DFT results

At the DFT (r2SCAN) level, TaNi2Ir in P4/mmm shows a field gradient Vzz (Ta) of 6.60 ×10²¹ V/m², a field gradient's asymmetry (Ta) of 0.00, a quadrupole coupling size (Ta) of 506 MHz, a highest NQR line (Ta) of 108 MHz, a field gradient Vzz (Ni) of 2.97 ×10²¹ V/m² and a field gradient's asymmetry (Ni) of 0.66.
According to r²SCAN+rVV10, Ba2Eu2Sb2O in I4/mmm has a field gradient Vzz (O) of 2.28 ×10²¹ V/m², a field gradient's asymmetry (O) of 0.00, a quadrupole coupling size (O) of 1.41 MHz and a highest NQR line (O) of 0.423 MHz.